First-principles data

Calculations on Bi3O6Sc [R-3] with HSE yield a strong optical absorption onset E_onset at 10 μm⁻¹ of 4.026 eV, a reflectivity at 589 nm of 16.88 %, an index of refraction n for 589 nm light of 2.395, an extinction coefficient at 589 nm of 0.000, an index of refraction n for 193 nm light of 2.308 and an extinction coefficient at 193 nm of 1.672.

Calculations on AuS2SeThTl [Cmcm] with TM yield a strong optical absorption onset E_onset at 10 μm⁻¹ of 2.224 eV, a reflectivity at 589 nm of 34.96 %, an index of refraction n for 589 nm light of 3.876, an extinction coefficient at 589 nm of 0.247, an index of refraction n for 193 nm light of 1.877 and an extinction coefficient at 193 nm of 1.711.

Calculations on Ge2Mg2SeS2Te [Cm] with B3LYP yield a strong optical absorption onset E_onset at 10 μm⁻¹ of 2.508 eV, a reflectivity at 589 nm of 34.91 %, an index of refraction n for 589 nm light of 3.885, an extinction coefficient at 589 nm of 0.095, an index of refraction n for 193 nm light of 1.874 and an extinction coefficient at 193 nm of 2.058.

Calculations on AsCsF4 [C2] with r²SCAN yield a strong optical absorption onset E_onset at 10 μm⁻¹ of 5.564 eV, a reflectivity at 589 nm of 4.490 %, an index of refraction n for 589 nm light of 1.538, an extinction coefficient at 589 nm of 0.000, an index of refraction n for 193 nm light of 1.638 and an extinction coefficient at 193 nm of 0.077.